{"compound": "ilmenite-type MnMgO3", "method": "DFT-r2SCAN", "theoretical band gap after filling with lithium [eV]": 0.80}